Within HSE06, Bi1 Rb1 Se1 Te1 [R3m, No. 160] is found to have a heat of formation of -0.75 eV/atom.
Within PET-MAD-S 1.6 (machine-learned potential), InSb-I (+1.2% axial strain in the [110] direction) is found to have an E(ε) − E(0) of 0.753 meV/atom and a σ_uniaxial (tensile > 0) of 0.646 GPa.
calcium platinum antimonide (Ca2Pt3Sb) [R-3m, No. 166] was studied in PBEsol (remark: without LO-TO splitting), where its highest optical phonon frequency at Γ equals 230 cm-1.
Within HSE06, zirconium scandium arsenide (ZrSc7As4) [I-42m, No. 121] is found to have a theoretical E_gap of 0.00 eV.
TiSi3O8 [Pmmm] was studied in r2SCAN+rVV10, where its mean atomic volume equals 8.4 Å^3/atom.
Measurements on AlN (P63mc) find a formation enthalpy of -318 kJ/mol (298.15 K). aluminum nitride (AlN) [R3m, No. 160] was studied in r2SCAN, where its heat of formation equals -1.62 eV/atom.
Within SevenNet-0 (machine-learned potential), cesium gold lead telluride (CsAuPbTe2) [Cmme, No. 67] is found to have a heat of formation of -0.60 eV/atom.
CsSrCO3F [P-6m2] was studied in PBEsol, where its mean atomic volume equals 17.2 Å^3/atom.
Within r2SCAN, C1 Si3 Sn4 [P3m1, No. 156] is found to have a mean atomic volume of 24.4 Å^3/atom.
tin mercury zinc sulfide (SnHg3ZnS5) [R3m, No. 160] was studied in r2SCAN, where its orientationally averaged effective hole mass (harmonic average) equals 0.228 m_e.
C1 Ge1 Si2 [P-4m2, No. 115] was studied in r2SCAN+SOC (remark: doubtful: it includes the strain energy of another functional's geometry), where its heat of formation equals 0.24 eV/atom.
Within r2SCAN, intermetallic CdNbCu4 [F-43m, No. 216] is found to have a crystal density of 9.253 g/cc, a nearest-neighbor distance averaged over all atoms of 2.579 Å, an a-axis lattice constant of 6.909 Å and a Cd-site bond length averaged over the 16 nearest neighbours of 2.897 Å.
Within SOGGA, intermetallic CoPd3 [P4/mmm, No. 123] ((001)-plane biaxial strain: +1%) (remark: doubtful) is found to have an E(ε) − E(0) of 1.586 meV/atom.
Within BEEF-vdW, S1 Se2 Sr3 [P-3m1, No. 164] (under an applied pressure of 2 GPa) is found to have a theoretical lowest direct bandgap of 2.905 eV.
La2PtAl3 [R-3m] was studied in PET-MAD-S 1.6 (machine-learned potential), where its mean atomic volume equals 20.9 Å^3/atom.
Within HSE06, W2Mo2Si7Ge [I4mm] (at 3 GPa) is found to have a near-Fermi-level density of states (DOS, window half-width ≈ 0.4 eV) of 0.065 states/eV per atom.